Simulation summary

compound, symmetry, case, theory, remark, result
orthorhombic silicon disulfide, -, "Li incorporated on the Si sublattice (Li_{Si}), substitution level 1/12", r2SCAN+D3(BJ), -, substitution energy E_sub 2.11 eV
cubic ScTaCr₄, F-43m, "neutral vacant Cr site (Va_{Cr}), 24-site supercell", DFT-r2SCAN, -, average outward relaxation of the first-neighbor shell around the defect -0.051 angstrom; largest host-atom relaxation distance 0.101 angstrom
monoclinic Cs₂AgCoI₂Cl₄, C2/m, -, DFT-r2SCAN, -, calculated VBM–CBM gap 0.80 eV
tetragonal Be₂SnGeP₄, I-4, "Pb incorporated on the Ge sublattice (Pb_{Ge}), substitution level 1/4", DFT (LDA), doubtful: it includes the strain energy of another functional's geometry, substitution energy E_sub 1.13 eV